Computed values

We ran r²SCAN on Ag8Cu (C2/m, #12) (+3% biaxial strain in the (100) plane) and found that its volume per atom is 17.3 Å³ per atom. We ran r²SCAN on K2MgCl2I2 (I4/mmm, #139) and found that its volume per atom is 32.0 Å³ per atom. We ran r²SCAN on TaNbMo2 (Pmmm) (-3% biaxial strain in the (010) plane) and found that its volume per atom is 16.2 Å³ per atom. We ran PET-MAD-S 1.6 (machine-learned potential) on Zr3W3C5 (Cm) and found that its volume per atom is 12.6 Å³ per atom.